According to transition-state theory on r2SCAN+rVV10, the reaction Ta(NMe2)5 → Ta(NMe2)4* + NMe2* (Ta(NMe2)5 = pentakis(dimethylamido)tantalum) at a full inhibitor layer of acetic acid (bound by AcOH → C2H3O2* + ½ H2; 7.6 per nm²), less one molecule per cell, on bare Ru(0001) slab (1.57 nm² slab cell, gas phase at 10 Pa) (remark: not checked against measurements; a surface atom is drawn up, over an unknown barrier; from a constrained structure, not a true saddle; the final products' energy is unknown; with estimated vibrations) has a log10(net TOF / s⁻¹) at 150 °C, without competing reactions of -80.8, a log10(net TOF / s⁻¹) at 250 °C, without competing reactions of -66.7 and a log10(net TOF / s⁻¹) at 350 °C, without competing reactions of -57.0.
At the transition-state theory on rev-vdW-DF2//r2SCAN+rVV10 level, the reaction OH* + EtOH → OEt* + H2O (EtOH = ethanol) on amorphous Ta2O5 with 4.7×10¹⁴ OH/cm² (1.27 nm² slab cell, gas phase at 10 Pa) (remark: this method missed its lab check on sticking probabilities; one patch of a glass that a learned potential made; the slab has a lower form) shows a log10(net TOF / s⁻¹) at 150 °C, without competing reactions of 4.2, a log10(net TOF / s⁻¹) at 250 °C, without competing reactions of 3.5, a log10(net TOF / s⁻¹) at 350 °C, without competing reactions of 3.0 and a log10(net TOF / s⁻¹) at 450 °C, without competing reactions of 2.6.
At the transition-state theory on optB88-vdW//r2SCAN+rVV10 level, the reaction Ru(tmm)(CO)3 → Ru(CO)3* + tmm* (Ru(tmm)(CO)3 = tricarbonyl(trimethylenemethane)ruthenium) at a full inhibitor layer of aniline (bound by aniline → C6H6N* + ½ H2; 5.4 per nm²), less one molecule per cell, on bare Cu(111) slab (1.48 nm² slab cell, gas phase at 10 Pa) (remark: not checked against measurements; the product can fall back, so it assumes a further step that takes 1 s; the top may be a constrained point on the way into the layer; with estimated vibrations) shows a log10(net TOF / s⁻¹) at 150 °C, without competing reactions of -31.8, a log10(net TOF / s⁻¹) at 250 °C, without competing reactions of -28.3 and a log10(net TOF / s⁻¹) at 350 °C, without competing reactions of -25.8.
According to transition-state theory on rev-vdW-DF2//r2SCAN+rVV10, the reaction N-H* + MoO2Cl2 → N-MoO2Cl* + HCl at a full inhibitor layer of methanesulfonic acid (bound by MeSO3H + NH2* → CH3SO3* + NH3; 3.4 per nm²) on a-Si3N4 with an areal density of 4.3 per nm² for NH2 and 4.3 per nm² for NH (1.16 nm² slab cell, gas phase at 10 Pa) (remark: not checked against measurements; its edge-sharing tetrahedra may be unusually reactive; one patch of a glass that a learned potential made; the slab has a lower form; with estimated vibrations) has a log10(net TOF / s⁻¹) at 250 °C, without competing reactions of -11.6, a log10(net TOF / s⁻¹) at 400 °C, without competing reactions of -9.2 and a log10(net TOF / s⁻¹) at 550 °C, without competing reactions of -7.6.
At the transition-state theory on optB88-vdW//r2SCAN+rVV10 level, the reaction [C4H9O3P]H* + MoCl5 → [C4H9O3P]MoCl4* + HCl at a full inhibitor layer of butylphosphonic acid (bound by BuPO3H2 + OH* → PC4H10O3* + H2O; 0.7 per nm²) on methylated amorphous SiO2 with 2.8 Si-CH3/nm² and 1.4 OH/nm² (model of SiOCH) (1.45 nm² slab cell, gas phase at 10 Pa) (remark: not checked against measurements; a chelated product may be lower; one patch of a glass that a learned potential made; the slab may have a lower form; with estimated vibrations) shows a log10(net TOF / s⁻¹) at 250 °C, without competing reactions of 3.4, a log10(net TOF / s⁻¹) at 400 °C, without competing reactions of 3.3 and a log10(net TOF / s⁻¹) at 550 °C, without competing reactions of 2.8.
According to transition-state theory on optB88-vdW//r2SCAN+rVV10, the reaction [C4H10O3Si]H* + MoCl5 → [C4H10O3Si]MoCl4* + HCl at a full inhibitor layer of butyltrihydroxysilane (bound by Si(nBu)(OH)3 → SiC4H11O3* + ½ H2; 5.4 per nm²) on bare W(110) slab (1.48 nm² slab cell, gas phase at 10 Pa) (remark: not checked against measurements; each molecule is taken to wait as the bound ion; from a constrained structure, not a true saddle; the adsorbed precursor is ionized, so this holds only at about one per cell; with estimated vibrations) has a log10(net TOF / s⁻¹) at 250 °C, without competing reactions of -12.2, a log10(net TOF / s⁻¹) at 400 °C, without competing reactions of -7.4 and a log10(net TOF / s⁻¹) at 550 °C, without competing reactions of -6.2.
According to transition-state theory on r2SCAN+rVV10, the reaction BuSH → SBu* + H* (by S-H scission; BuSH = butanethiol) on hydroxylated hexagonal La2O3(0001) (10.0 OH/nm²) (1.20 nm² slab cell, gas phase at 10 Pa) (remark: this method missed its lab check on sticking probabilities; includes a rearrangement of the surface; no saddle was found; the product can fall back, so it assumes a further step that takes 1 s; the slab has a lower form; the surface has many forms, and lower ones may exist; with estimated vibrations) has a log10(net TOF / s⁻¹) at 150 °C, without competing reactions of 0.9, a log10(net TOF / s⁻¹) at 250 °C, without competing reactions of -1.8, a log10(net TOF / s⁻¹) at 350 °C, without competing reactions of -3.7 and a log10(net TOF / s⁻¹) at 450 °C, without competing reactions of -5.0.
According to transition-state theory on rev-vdW-DF2//r2SCAN+rVV10, the reaction [C5H7O2]* + Mo(NMe2)4 → NMe2* + [C5H7O2]Mo(NMe2)3* (Mo(NMe2)4 = tetrakis(dimethylamido)molybdenum) at a full inhibitor layer of acetylacetone (enol) (bound by Hacac → C5H7O2* + ½ H2; 3.4 per nm²) on clean (100)-oriented TiN surface (1.78 nm² slab cell, gas phase at 10 Pa) (remark: not checked against measurements; a structure isn't fully relaxed; from a constrained structure, not a true saddle; its electronic state is in doubt; the final products' energy is unknown; with estimated vibrations) has a log10(net TOF / s⁻¹) at 150 °C, without competing reactions of -54.7, a log10(net TOF / s⁻¹) at 250 °C, without competing reactions of -45.5 and a log10(net TOF / s⁻¹) at 350 °C, without competing reactions of -39.3.
At the transition-state theory on ωB97M-V//r2SCAN+rVV10 level, the reaction [C2H5O]* + Hf(NMe2)4 → NMe2* + [C2H5O]Hf(NMe2)3 (Hf(NMe2)4 = tetrakis(dimethylamido)hafnium) at a full inhibitor layer of ethanol (bound by EtOH + OH* → C2H5O* + H2O; 5.4 per nm²), less one molecule per cell, on amorphous Al2O3 with 7.2×10¹⁴ OH/cm² (1.11 nm² slab cell, gas phase at 10 Pa) (remark: not checked against measurements; from a constrained structure, not a true saddle; one patch of a glass that a learned potential made; the separated products may be too high; the slab has a lower form; with estimated vibrations) shows a log10(net TOF / s⁻¹) at 150 °C, without competing reactions of -7.7, a log10(net TOF / s⁻¹) at 250 °C, without competing reactions of -7.3 and a log10(net TOF / s⁻¹) at 350 °C, without competing reactions of -7.0.
At the transition-state theory on r2SCAN+rVV10 level, the reaction N-H* + Mo(cht)(CO)3 → N-Mo(CO)3(cht·H)* (Mo(cht)(CO)3 = tricarbonyl(cycloheptatriene)molybdenum) on AlN(0001) with 3/4 ML NH2 and 1/4 ML NH3 on the top-layer Al atoms (1.00 nm² slab cell, gas phase at 10 Pa) (remark: this method missed its lab check on sticking probabilities; the polar slab has an unscreened field; the product can fall back, so it assumes a further step that takes 1 s; with estimated vibrations) shows a log10(net TOF / s⁻¹) at 150 °C, without competing reactions of -28.3, a log10(net TOF / s⁻¹) at 250 °C, without competing reactions of -25.6, a log10(net TOF / s⁻¹) at 350 °C, without competing reactions of -23.7 and a log10(net TOF / s⁻¹) at 450 °C, without competing reactions of -22.4.
At the transition-state theory on optB88-vdW//r2SCAN+rVV10 level, the reaction [C5H4N]* + Hf(NMe2)4 → NMe2* + [C5H4N]Hf(NMe2)3* (Hf(NMe2)4 = tetrakis(dimethylamido)hafnium) at a full inhibitor layer of pyridine (bound by pyridine → C5H4N* + ½ H2; 4.6 per nm²), less one molecule per cell, on bare Mo(110) slab (1.54 nm² slab cell, gas phase at 10 Pa) (remark: not checked against measurements; from a constrained structure, not a true saddle; the product can fall back, so it assumes a further step that takes 1 s; with estimated vibrations) shows a log10(net TOF / s⁻¹) at 150 °C, without competing reactions of -15.5, a log10(net TOF / s⁻¹) at 250 °C, without competing reactions of -16.2 and a log10(net TOF / s⁻¹) at 350 °C, without competing reactions of -16.7.
According to transition-state theory on r2SCAN+rVV10, the reaction Mo(cht)(CO)3 → Mo(cht)(CO)2* + CO (Mo(cht)(CO)3 = tricarbonyl(cycloheptatriene)molybdenum) on Si(100)-(2×1), with one H on each dimer atom (1.18 nm² cell, gas at 10 Pa) (remark: this method missed its lab check on sticking probabilities; with estimated vibrations) has a log10(net TOF / s⁻¹) at 150 °C, without competing reactions of -13.9, a log10(net TOF / s⁻¹) at 250 °C, without competing reactions of -11.4, a log10(net TOF / s⁻¹) at 350 °C, without competing reactions of -9.7 and a log10(net TOF / s⁻¹) at 450 °C, without competing reactions of -8.4.
At the transition-state theory on rev-vdW-DF2//r2SCAN+rVV10 level, the reaction O-[C3H9Si]* + Ru(EtCp)2 → O-Ru(EtCp)* + [C3H9Si]EtCp (Ru(EtCp)2 = bis(ethylcyclopentadienyl)ruthenium) at a full inhibitor layer of (dimethylamino)trimethylsilane (bound by SiMe3(NMe2) + H* → SiC3H9* + C2H7N; 3.0 per nm²), less one molecule per cell, on hydroxylated m-ZrO2(-111) surface (4.5 bridging OH/nm²) (1.33 nm² slab cell, gas phase at 10 Pa) (remark: not checked against measurements; from a constrained structure, not a true saddle; the final products' energy is unknown; with estimated vibrations) shows a log10(net TOF / s⁻¹) at 150 °C, without competing reactions of -50.8, a log10(net TOF / s⁻¹) at 250 °C, without competing reactions of -41.4 and a log10(net TOF / s⁻¹) at 350 °C, without competing reactions of -35.1.
At the transition-state theory on HSE06-D3(BJ)//r2SCAN+rVV10 level, the reaction O-H* + Ru(tmm)(CO)3 → O-Ru(CO)3(tmm·H)* (Ru(tmm)(CO)3 = tricarbonyl(trimethylenemethane)ruthenium) at a full inhibitor layer of acetic acid (bound by AcOH + OH* → C2H3O2* + H2O; 6.7 per nm²), less one molecule per cell, on amorphous HfO2 with 6.7×10¹⁴ OH/cm² (1.19 nm² slab cell, gas phase at 10 Pa) (remark: not checked against measurements; a surface atom is drawn up, over an unknown barrier; an unconfirmed saddle; one patch of a glass that a learned potential made; the product can fall back, so it assumes a further step that takes 1 s; with estimated vibrations) shows a log10(net TOF / s⁻¹) at 150 °C, without competing reactions of -24.4, a log10(net TOF / s⁻¹) at 250 °C, without competing reactions of -22.5 and a log10(net TOF / s⁻¹) at 350 °C, without competing reactions of -21.2.
According to transition-state theory on HSE06-D3(BJ)//r2SCAN+rVV10, the reaction C2H3O2* + H2O → AcOH + OH* at a full inhibitor layer of acetic acid (bound by AcOH + OH* → C2H3O2* + H2O; 3.4 per nm²) on amorphous WO3 with 4.1 OH/nm² (model of the native oxide on W) (1.46 nm² slab cell, gas phase at 10 Pa) (remark: r2SCAN+rVV10 missed its lab check on layers' densities and losses; a higher saddle may lie on the way; one patch of a glass that a learned potential made; other bonds change too; the loss may only thin the layer) has a log10(net TOF / s⁻¹) at 150 °C, without competing reactions of -11.4, a log10(net TOF / s⁻¹) at 250 °C, without competing reactions of -9.2, a log10(net TOF / s⁻¹) at 350 °C, without competing reactions of -7.6 and a log10(net TOF / s⁻¹) at 450 °C, without competing reactions of -6.5.